Calculated properties

## Hf₄InC₂As (space group P-6m2)
PET-OMat-S (machine-learned potential) results
shear modulus (VRH average): 91.40 GPa
Hill Young's modulus EH: 225.8 GPa
C11: 256.8 GPa
C12: 75.63 GPa
C13: 87.99 GPa
C33: 262.8 GPa

## TaAsP (space group P2/c), +1.6% uniaxial strain along [010]
r²SCAN results
elastic strain energy: 3.080 meV per atom
uniaxial stress (tension positive): 3.675 GPa